Relaxed structures from a DFT study of SiI adsorbed on Si-terminated TaSi2(10-12) precovered with 15.7 Si per nm²

They can include metastable forms and reference structures, such as a clean host or a free molecule. Learned potentials proposed many of the starting structures, and made any amorphous part.

A slab (ISi85Ta27), relaxed in rev-vdW-DF2 with the first 45 atoms held:
113
Lattice="14.3049 0 0 -4.6427 10.6756 0 0 0 25" pbc="T T F"
Si 10.787 1.638 6
Si 6.519 2.264 6.038
Si -0.298 5.197 6
Si 9.74 5.822 6.038
Si 2.923 8.755 6
Si -1.344 9.381 6.038
Si 13.721 0.529 6.488
Si 2.636 4.087 6.488
Si 5.857 7.646 6.488
Ta 8.317 0.564 6.88
Si 4.068 1.101 6.86
Ta 11.538 4.123 6.88
Si 7.289 4.66 6.86
Ta 0.454 7.681 6.88
Si 10.509 8.218 6.86
Ta 0.257 3.004 7.31
Ta 3.478 6.563 7.31
Ta 6.698 10.121 7.31
Ta 1.67 0.107 7.74
Ta 4.891 3.665 7.74
Ta 8.112 7.224 7.74
Si 9.069 3.049 7.759
Si -2.015 6.607 7.759
Si 1.205 10.166 7.759
Si 12.182 1.921 8.132
Si 1.098 5.48 8.132
Si 4.319 9.038 8.132
Si 6.761 2.045 8.581
Si 2.493 2.671 8.62
Si 9.981 5.604 8.581
Si 5.714 6.229 8.62
Si -1.103 9.162 8.581
Si 8.935 9.788 8.62
Si 9.695 0.936 9.069
Si -1.389 4.494 9.069
Si 1.831 8.053 9.069
Si 0.042 1.508 9.442
Si 3.263 5.067 9.442
Si 6.483 8.625 9.442
Ta 4.291 0.971 9.461
Ta 7.512 4.53 9.461
Ta 10.733 8.088 9.461
Ta 10.536 3.411 9.891
Ta -0.548 6.97 9.891
Ta 2.672 10.528 9.891
Ta 11.948 0.523 10.346
Si 5.032 3.464 10.323
Ta 0.866 4.062 10.314
Si 8.26 7.042 10.339
Ta 4.083 7.621 10.334
Si -2.832 10.576 10.313
Si 8.188 2.29 10.688
Si 11.411 5.879 10.66
Si 0.291 9.429 10.676
Si 2.759 2.461 11.159
Si 12.762 3.07 11.223
Si 1.707 6.642 11.2
Si 9.135 9.521 11.207
Si 4.921 10.182 11.237
Si 5.909 5.993 11.257
Si 5.702 1.324 11.602
Si 8.885 4.936 11.627
Si -2.171 8.448 11.684
Ta 0.291 1.38 12.009
Ta 6.737 8.488 12.017
Si 2.456 9.019 12.04
Si 10.406 1.915 12.091
Ta 3.451 4.953 12.136
Si -0.71 5.506 12.098
Ta 3.242 0.248 12.438
Ta 6.509 3.739 12.47
Ta 9.805 7.289 12.495
Ta 11.117 4.498 12.812
Ta 0.099 8.034 12.847
Ta 7.914 0.948 12.928
Si 0.987 3.845 12.908
Si 12.132 0.218 12.98
Si 4.454 7.617 12.965
Si -3.708 9.745 13.136
Si 4.258 2.603 13.286
Si 7.431 6.238 13.295
Si 8.89 3.3 13.463
Si -2.136 6.812 13.614
Si 0.88 10.472 13.674
Si 1.647 6.272 13.853
Si 1.776 1.679 14.133
Si -1.147 3.621 14.097
Si 10.094 0.261 14.248
Si 3.523 9.41 14.379
Si 4.245 5.869 14.61
Si 13.657 1.135 14.655
Si 2.761 3.763 14.723
Si 7.122 8.33 14.667
Si 6.273 2.174 14.893
Si 9.463 8.452 14.936
Si 6.315 4.644 14.996
Si -1.612 10.318 15.113
Si 10.598 3.631 15.23
Si 10.223 6.034 15.156
Si 1.386 8.66 15.35
Si -0.993 8.005 15.387
Si 8.649 1.963 15.502
Si 7.858 6.205 15.824
Si -3.862 10.297 15.933
Si 5.311 9.16 16.047
Si 5.166 0.271 16.117
Si 1.387 5.184 16.054
Si -0.88 4.607 16.298
Si 12.372 2.367 16.363
Si 2.897 6.973 16.367
Si 10.386 0.775 16.649
Si -2.271 6.517 16.77
I 0.355 0.047 18.358

A slab (ISi85Ta27), relaxed in rev-vdW-DF2 with the first 45 atoms held:
113
Lattice="14.3049 0 0 -4.6427 10.6756 0 0 0 25" pbc="T T F"
Si 10.787 1.638 6
Si 6.519 2.264 6.038
Si -0.298 5.197 6
Si 9.74 5.822 6.038
Si 2.923 8.755 6
Si -1.344 9.381 6.038
Si 13.721 0.529 6.488
Si 2.636 4.087 6.488
Si 5.857 7.646 6.488
Ta 8.317 0.564 6.88
Si 4.068 1.101 6.86
Ta 11.538 4.123 6.88
Si 7.289 4.66 6.86
Ta 0.454 7.681 6.88
Si 10.509 8.218 6.86
Ta 0.257 3.004 7.31
Ta 3.478 6.563 7.31
Ta 6.698 10.121 7.31
Ta 1.67 0.107 7.74
Ta 4.891 3.665 7.74
Ta 8.112 7.224 7.74
Si 9.069 3.049 7.759
Si -2.015 6.607 7.759
Si 1.205 10.166 7.759
Si 12.182 1.921 8.132
Si 1.098 5.48 8.132
Si 4.319 9.038 8.132
Si 6.761 2.045 8.581
Si 2.493 2.671 8.62
Si 9.981 5.604 8.581
Si 5.714 6.229 8.62
Si -1.103 9.162 8.581
Si 8.935 9.788 8.62
Si 9.695 0.936 9.069
Si -1.389 4.494 9.069
Si 1.831 8.053 9.069
Si 0.042 1.508 9.442
Si 3.263 5.067 9.442
Si 6.483 8.625 9.442
Ta 4.291 0.971 9.461
Ta 7.512 4.53 9.461
Ta 10.733 8.088 9.461
Ta 10.536 3.411 9.891
Ta -0.548 6.97 9.891
Ta 2.672 10.528 9.891
Ta 11.94 0.524 10.318
Si 5.039 3.442 10.335
Ta 0.869 4.072 10.325
Si 8.279 7.045 10.341
Ta 4.085 7.615 10.328
Si -2.816 10.58 10.314
Si 8.164 2.286 10.699
Si 11.401 5.886 10.664
Si 0.299 9.428 10.697
Si 2.762 2.463 11.192
Si 12.765 3.077 11.164
Si 5.929 5.973 11.185
Si 1.71 6.647 11.198
Si 9.136 9.522 11.162
Si 4.925 10.167 11.224
Si 8.875 4.944 11.64
Si 5.666 1.307 11.684
Si -2.155 8.424 11.673
Ta 0.273 1.418 12.044
Ta 3.495 4.983 12.044
Ta 6.773 8.491 12.009
Si 10.382 1.905 12.058
Si -0.701 5.445 12.104
Si 2.469 9.026 12.055
Ta 3.229 0.215 12.471
Ta 6.506 3.724 12.483
Ta 9.742 7.315 12.615
Ta 11.118 4.476 12.775
Si 12.134 0.249 12.916
Ta 7.932 0.908 12.932
Ta 0.117 7.977 12.865
Si 1.141 3.862 12.96
Si 4.501 7.555 12.957
Si -3.69 9.752 13.079
Si 7.347 6.213 13.226
Si 4.128 2.774 13.406
Si 8.898 3.288 13.446
Si -2.129 6.787 13.591
Si 0.832 10.458 13.729
Si -1.168 3.277 13.817
Si 1.716 6.074 13.837
Si 1.783 1.656 14.148
Si 10.124 0.196 14.189
Si 3.589 9.309 14.375
Si 4.338 5.654 14.465
Si 7.524 8.397 14.553
Si 13.826 0.675 14.654
Si 6.475 2.225 14.918
Si 6.509 4.696 15.039
Si -1.973 9.871 15.009
Si 10.477 5.906 15.146
Si 10.701 3.506 15.15
Si 9.912 8.978 15.217
Si 1.495 8.494 15.293
Si -0.823 7.841 15.435
Si 8.807 1.937 15.501
Si 3.125 2.916 15.62
Si 8.157 6.317 15.605
Si 5.565 9.075 15.91
Si 12.476 2.075 16.115
Si -0.743 4.186 16.124
Si 1.558 4.614 16.055
Si 2.794 6.566 16.118
Si 5.713 0.269 16.15
Si 10.493 0.65 16.619
Si 3.435 0.76 16.594
Si -1.984 6.169 16.705
I 2.421 0.488 18.839

A slab (ISi85Ta27), relaxed in rev-vdW-DF2 with the first 45 atoms held:
113
Lattice="14.3049 0 0 -4.6427 10.6756 0 0 0 25" pbc="T T F"
Si 10.787 1.638 6
Si 6.519 2.264 6.038
Si -0.298 5.197 6
Si 9.74 5.822 6.038
Si 2.923 8.755 6
Si -1.344 9.381 6.038
Si 13.721 0.529 6.488
Si 2.636 4.087 6.488
Si 5.857 7.646 6.488
Ta 8.317 0.564 6.88
Si 4.068 1.101 6.86
Ta 11.538 4.123 6.88
Si 7.289 4.66 6.86
Ta 0.454 7.681 6.88
Si 10.509 8.218 6.86
Ta 0.257 3.004 7.31
Ta 3.478 6.563 7.31
Ta 6.698 10.121 7.31
Ta 1.67 0.107 7.74
Ta 4.891 3.665 7.74
Ta 8.112 7.224 7.74
Si 9.069 3.049 7.759
Si -2.015 6.607 7.759
Si 1.205 10.166 7.759
Si 12.182 1.921 8.132
Si 1.098 5.48 8.132
Si 4.319 9.038 8.132
Si 6.761 2.045 8.581
Si 2.493 2.671 8.62
Si 9.981 5.604 8.581
Si 5.714 6.229 8.62
Si -1.103 9.162 8.581
Si 8.935 9.788 8.62
Si 9.695 0.936 9.069
Si -1.389 4.494 9.069
Si 1.831 8.053 9.069
Si 0.042 1.508 9.442
Si 3.263 5.067 9.442
Si 6.483 8.625 9.442
Ta 4.291 0.971 9.461
Ta 7.512 4.53 9.461
Ta 10.733 8.088 9.461
Ta 10.536 3.411 9.891
Ta -0.548 6.97 9.891
Ta 2.672 10.528 9.891
Ta 11.949 0.522 10.323
Si 5.04 3.459 10.324
Ta 0.865 4.062 10.333
Si 8.262 7.04 10.347
Ta 4.08 7.622 10.343
Si -2.829 10.577 10.308
Si 8.187 2.287 10.683
Si 11.398 5.88 10.672
Si 0.295 9.427 10.675
Si 2.752 2.467 11.166
Si 12.772 3.066 11.219
Si 5.929 5.991 11.24
Si 1.685 6.619 11.181
Si 9.129 9.526 11.189
Si 4.931 10.169 11.216
Si 5.696 1.323 11.604
Si 8.881 4.928 11.612
Si -2.151 8.429 11.658
Ta 0.308 1.388 12.024
Si 2.466 9.016 12.037
Si 10.399 1.914 12.081
Ta 3.464 4.956 12.13
Si -0.742 5.506 12.1
Ta 6.746 8.487 12.05
Ta 3.251 0.239 12.433
Ta 6.504 3.731 12.486
Ta 9.791 7.301 12.509
Ta 11.094 4.487 12.801
Si 12.16 0.277 12.916
Ta 7.923 0.916 12.9
Ta 0.079 8.055 12.888
Si 0.913 3.858 12.955
Si 4.465 7.519 12.984
Si -3.674 9.76 13.069
Si 4.225 2.605 13.279
Si 7.44 6.227 13.321
Si 8.886 3.277 13.465
Si -2.165 6.815 13.676
Si 0.893 10.486 13.696
Si 1.908 6.481 13.764
Si 10.121 0.159 14.143
Si -1.237 3.529 14.126
Si 1.785 1.561 14.311
Si 3.551 9.349 14.344
Si 4.404 5.667 14.613
Si 13.807 0.701 14.652
Si 2.661 3.817 14.684
Si 7.2 8.259 14.715
Si 6.301 2.11 14.863
Si 10.015 5.963 14.934
Si 9.493 8.885 14.942
Si 6.487 4.578 15.032
Si -1.46 10.303 15.021
Si 10.607 3.615 15.232
Si -0.169 7.081 15.281
Si 8.691 1.902 15.454
Si 1.504 8.877 15.535
Si 7.861 6.229 15.996
Si 5.339 9.094 16.009
Si 12.456 2.121 16.127
Si 1.225 5.235 16.078
Si 5.159 0.321 16.241
Si -2.304 6.504 16.24
Si 2.916 6.9 16.213
Si -2.874 8.836 16.312
Si -0.985 4.37 16.439
Si 10.449 0.698 16.524
I -3.205 10.025 18.479

A slab (ISi85Ta27), relaxed in rev-vdW-DF2 with the first 45 atoms held:
113
Lattice="14.3049 0 0 -4.6427 10.6756 0 0 0 25" pbc="T T F"
Si 10.787 1.638 6
Si 6.519 2.264 6.038
Si -0.298 5.197 6
Si 9.74 5.822 6.038
Si 2.923 8.755 6
Si -1.344 9.381 6.038
Si 13.721 0.529 6.488
Si 2.636 4.087 6.488
Si 5.857 7.646 6.488
Ta 8.317 0.564 6.88
Si 4.068 1.101 6.86
Ta 11.538 4.123 6.88
Si 7.289 4.66 6.86
Ta 0.454 7.681 6.88
Si 10.509 8.218 6.86
Ta 0.257 3.004 7.31
Ta 3.478 6.563 7.31
Ta 6.698 10.121 7.31
Ta 1.67 0.107 7.74
Ta 4.891 3.665 7.74
Ta 8.112 7.224 7.74
Si 9.069 3.049 7.759
Si -2.015 6.607 7.759
Si 1.205 10.166 7.759
Si 12.182 1.921 8.132
Si 1.098 5.48 8.132
Si 4.319 9.038 8.132
Si 6.761 2.045 8.581
Si 2.493 2.671 8.62
Si 9.981 5.604 8.581
Si 5.714 6.229 8.62
Si -1.103 9.162 8.581
Si 8.935 9.788 8.62
Si 9.695 0.936 9.069
Si -1.389 4.494 9.069
Si 1.831 8.053 9.069
Si 0.042 1.508 9.442
Si 3.263 5.067 9.442
Si 6.483 8.625 9.442
Ta 4.291 0.971 9.461
Ta 7.512 4.53 9.461
Ta 10.733 8.088 9.461
Ta 10.536 3.411 9.891
Ta -0.548 6.97 9.891
Ta 2.672 10.528 9.891
Ta 11.95 0.521 10.334
Si 5.026 3.453 10.315
Ta 0.861 4.062 10.31
Si 8.274 7.041 10.347
Ta 4.08 7.624 10.337
Si -2.841 10.575 10.301
Si 8.183 2.29 10.697
Si 11.406 5.872 10.675
Si 0.286 9.427 10.687
Si 5.944 5.988 11.143
Si 2.758 2.476 11.153
Si 12.771 3.062 11.187
Si 1.711 6.631 11.179
Si 9.159 9.539 11.206
Si 4.916 10.177 11.216
Si 5.721 1.317 11.6
Si 8.898 4.933 11.631
Si -2.185 8.432 11.654
Ta 6.736 8.491 12.006
Si 2.452 9.009 12.024
Ta 0.303 1.419 12.098
Si 10.379 1.924 12.092
Ta 3.505 4.962 12.157
Si -0.703 5.502 12.15
Ta 3.253 0.258 12.391
Ta 6.501 3.752 12.435
Ta 9.73 7.338 12.595
Ta 11.133 4.47 12.824
Si 12.135 0.241 12.94
Ta 7.948 0.927 12.925
Si 1.089 3.866 12.909
Ta 0.073 8.049 12.876
Si 4.436 7.503 12.951
Si 7.351 6.251 13.2
Si -3.626 9.773 13.153
Si 4.28 2.552 13.278
Si 8.835 3.37 13.537
Si -2.202 6.836 13.623
Si 1.619 6.223 13.744
Si 0.877 10.472 13.694
Si -1.116 3.29 13.895
Si 10.106 0.207 14.182
Si 1.88 1.636 14.32
Si 3.535 9.291 14.325
Si 4.93 5.467 14.375
Si 7.664 8.505 14.499
Si 13.844 0.693 14.668
Si 2.936 3.849 14.732
Si 6.338 2.022 14.821
Si -1.455 10.357 15.014
Si 7.013 4.376 15.067
Si 10.852 3.328 15.175
Si 10.61 5.722 15.268
Si 9.95 8.94 15.281
Si -1.037 8.028 15.389
Si 1.365 8.668 15.416
Si 8.815 1.912 15.512
Si 8.329 6.359 15.47
Si 5.675 9.073 15.831
Si 1.597 5.34 15.995
Si -0.559 4.398 16.075
Si 5.229 0.273 16.172
Si 12.695 2.163 16.263
Si 4.505 6.985 16.27
Si 10.542 0.617 16.633
Si -1.918 6.254 16.773
Si 2.312 7.255 17.208
I 5.854 6.022 18.188
